crystal & symmetry & case & theory & result & measured \\
\hline
SrAl$_{2}$S$_{4}$ & I$\bar{4}$, #82 & - & r²SCAN & calculated least direct gap 4.56 eV & - \\
ScAgSn & F-43m & - & r²SCAN & density 6.63 g/cm³; energy above competing phases 21 meV/atom; cohesive energy 3.86 eV/atom; states at Fermi level 0.12 per eV per atom & - \\
GeS$_{2}$ & I$\bar{4}$2d, #122 & - & r2SCAN+rVV10 & bulk modulus 21 GPa & GeS2 (amorphous): bulk modulus = 13.5 GPa \\
GeMoO$_{5}$ & C2/c, #15 & no spin & r2SCAN+rVV10 & formation energy -1.86 eV per atom & - \\